First-principles data

SOGGA11 predicts that ZrTa3Si3GeTe4 (Cm) (remark: doubtful: it includes the strain energy of another functional's geometry) has an E<sub>f</sub> of -0.5 eV/atom. rSCAN gives Ba<sub>3</sub>CaAu (Pm-3m) an E<sub>f</sub> of -0.3 eV/atom.